Calculated properties

Task: estimate the HSE06 hybrid DFT result for N on O's site next to interstitial H in hexagonal La2O3 [P-3m1] (charge -1, spin 1/2, on the O site with 6 La at a mean 2.73 Å, about C3v symmetry) (remark: this charge is never the stable one).
Answer: net spin on all the H atoms 0.19 electrons, net spin on all the La atoms 0.41 electrons, net spin on all the N atoms 0.05 electrons and net spin on all the O atoms 0.35 electrons